1. Cs2CuMnI5Cl (space group Fmm2, No. 42), UUD spin structure: DFT-PBEsol mean nearest-neighbor separation 2.774 Å
2. Ba2GaAgO4 (space group P4/mmm), on the lattice of Ba2ScAgO4: hybrid DFT (HSE06) mean nearest-neighbor separation 2.233 Å, mean distance between the gallium site and the 6 closest atoms 2.091 Å
3. silicon dioxide (space group P6322, No. 182), -2.4% [11-20] uniaxial strain, lateral dimensions fixed: hybrid DFT (HSE06) mean nearest-neighbor separation 1.605 Å, distance from oxygen to the closest atom in its first coordination shell 1.602 Å, longest O bond length in the first coordination shell 1.610 Å
4. Nb2MoO8 (space group Cmm2, No. 35), with the lattice vectors of V2MoO8: DFT (r2SCAN) mean nearest-neighbor separation 1.799 Å, mean distance between the niobium site and the 5 closest atoms 1.910 Å
5. La2PdZnSb2O2 (space group P-4m2, No. 115), with the lattice vectors of La2PdZnAs2O2: DFT (r2SCAN) mean nearest-neighbor separation 2.492 Å, mean distance between the antimony site and the 4 closest atoms 2.630 Å
6. D019 WIr3, strained +2.25% in shear between [11-20] and [1-100]: DFT (r2SCAN) mean nearest-neighbor separation 2.712 Å, distance from iridium to the closest atom in its first coordination shell 2.711 Å, longest Ir bond length in the first coordination shell 2.789 Å
7. Ir3Al3Si (space group R-3m, No. 166), with the lattice vectors of Co3Al3Si: DFT (r2SCAN) mean nearest-neighbor separation 2.402 Å, mean distance between the iridium site and the 8 closest atoms 2.416 Å
8. Fe3PtO (space group Pm-3m, No. 221), 120° spin structure: DFT-PBEsol mean nearest-neighbor separation 2.070 Å